RPBE//rev-vdW-DF2 run on Cu(CH3NC(CH3)NCH2) on the Cu(111) surface (remark: the same calculation in rev-vdW-DF2 missed its lab check) finished: energy of formation from Cu(s), CH4(g), NH3(g) and H2(g) = 7.07 eV
rev-vdW-DF2 run on CCC adspecies on the Si-terminated (011) surface of PtSi (cell axes b < a < c) (remark: this method missed its lab check; the surface itself rearranges) finished: E_f (vs. CH4(g), H2(g)) = 6.60 eV
HSE06 (relaxed in HSE06) run on interstitial O in loosely packed, low-density amorphous InGaZnO4 (5.53 g/cm³), at a site where it rests at charge 0 as a peroxide ion, with O bonded to Ga at 1.91 Å, Zn at 2.02 Å, and O bonded to Zn at 1.90 Å, In at 2.20 Å, Fermi level at the conduction band minimum, against ½O2 (remark: a learned potential made the glass; not checked against measurements, and a related check on crystals missed; one site in one model) finished: energy of formation for charge state 0 = 1.12 eV, energy of formation for charge state -2 = -1.39 eV
r²SCAN+rVV10//rev-vdW-DF2 run on HfNF(ads) on HfN(100) with Hf/N termination (remark: the same calculation in rev-vdW-DF2 missed its lab check) finished: energy of formation from Hf(s), HF(g), NH3(g) and H2(g) = -2.82 eV